DFT results

Formula, Space group, Functional, Remark, Enthalpy of mixing ΔH_mix from the Cmc21 end members CdHg₂SSe₂ and ZnHg₂SSe₂ [meV atom⁻¹]
ZnCdHg4S2Se4, Cm, LC-ωPBE, doubtful: it includes the strain energy of another functional's geometry, 4.294